Within DFT (PBEsol), Au2SnBi2 (space group P21/m) is found to have a B0 of 69 GPa.

Within SevenNet-l3i5 (machine-learned potential), tetragonal MgCd₂HgSe₄ (space group #121) is found to have a B0 of 43 GPa.

monoclinic HfTi₅N₅ (space group #12) was studied in SevenNet-l3i5 (machine-learned potential), where its B0 equals 236 GPa.

orthorhombic YZr₂Ga (space group #63) was studied in DFT (PBEsol), where its B0 equals 80 GPa.

cubic Sc₃TiN₄ (space group #221) was studied in DFT (PBEsol), where its B0 equals 234 GPa.

monoclinic V₁₀Co (space group #12) was studied in MEAM (force field), where its B0 equals 159 GPa.

Within PET-MAD-S 1.6 (machine-learned potential), orthorhombic CuAgV₂O₆ (space group #71) is found to have a B0 of 228 GPa.

monoclinic TiSi₄C₅ (space group #8) was studied in SevenNet-l3i5+D3(BJ) (machine-learned potential), where its B0 equals 198 GPa.

Within HSE06 hybrid DFT, orthorhombic VMoB₂ (space group #26) is found to have a B0 of 323 GPa.

Within DFT (PBEsol), tetragonal Ti₅Fe₄Rh (space group #123) is found to have a B0 of 207 GPa.

In3GaP2Sb2 (space group R3m) was studied in PET-MAD-S 1.6 (machine-learned potential), where its B0 equals 54 GPa.

monoclinic Ag₄Al₇ (space group #12) was studied in EAM (force field), where its B0 equals 100 GPa.

Within DFT (PBEsol), Na2TaBiO6 (space group R3) is found to have a B0 of 129 GPa.

rhombohedral RbNa₂Au₃BiSb (space group #160) was studied in SOGGA11, where its B0 equals 21 GPa.

monoclinic Li₂BaCaP₂ (space group #12) was studied in DFT (PBEsol), where its B0 equals 48 GPa.

orthorhombic Zr₂Ta₂MoC₅ (space group #44) was studied in DFT (PBEsol), where its B0 equals 300 GPa.

Within r2SCAN meta-GGA, MgSiSbAs (space group I212121) is found to have a B0 of 55 GPa.

Within r2SCAN meta-GGA, cubic Ta₃Nb₄Mo (space group #229) is found to have a B0 of 198 GPa.

orthorhombic Ru₂Ni₃Al₂Si₃ (space group #38) was studied in r2SCAN meta-GGA, where its B0 equals 223 GPa.

Within MACE-MPA-0 (machine-learned potential), Sc3Ru2Au (space group P4/mmm) is found to have a B0 of 119 GPa.

tetragonal W₄PtCuAl₁₀ (space group #139) was studied in HSE06 hybrid DFT, where its B0 equals 172 GPa.

La8As5P (space group I-4) was studied in DFT (PBEsol), where its B0 equals 69 GPa.

Within DFT (PBEsol), tetragonal BaMgAg (space group #139) is found to have a B0 of 25 GPa.

monoclinic ScGaO₃ (space group #15) was studied in MACE-MPA-0 (machine-learned potential), where its B0 equals 150 GPa.